Calculated properties

substrate-free ZrO₂ film 2 cation layers thick, cut parallel to the (110) plane of the tetragonal P42/nmc crystal, indices w.r.t. 3.6×3.6×5.2 Å cell, O swapped for 2 F on both sides, 2× per side per 26 Å²; r²SCAN+rVV10 (remark: not checked against measurements; the film left that phase as it relaxed, and what it became depends on the search); mean Bader charge of the cations in cation layer 1, counted inward from the surface and averaged over the two faces 2.79 e
substrate-free Hf₀.₅Zr₀.₅O₂ film 6 cation layers thick, cut parallel to the (110) plane of the tetragonal P42/nmc crystal, Miller indices referred to a 3.6 × 3.6 × 5.2 Å cell, alternating Hf and Zr planes, under -3% biaxial strain, clean surfaces; r²SCAN+rVV10 (remark: not checked against measurements; it may have no barrier to the lower form; only metastable); mean Bader charge of the cations in cation layer 1, counted inward from the surface and averaged over the two faces 2.59 e; mean Bader charge of the cations in cation layer 2, counted inward from the surface and averaged over the two faces 2.67 e; mean Bader charge of the cations in cation layer 3, counted inward from the surface and averaged over the two faces 2.67 e
freestanding (1̄11)-oriented monoclinic HfO₂ (P21/c) thin film with a thickness of 5 cation layers, 5 H₂O adsorbed on each surface per 44 Å² cell; r²SCAN+rVV10 (remark: not checked against measurements); mean Bader charge of the cations in cation layer 1, counted inward from the surface and averaged over the two faces 2.66 e; mean Bader charge of the cations in cation layer 2, counted inward from the surface and averaged over the two faces 2.65 e; mean Bader charge of the cations in cation layer 3, counted inward from the surface and averaged over the two faces 2.66 e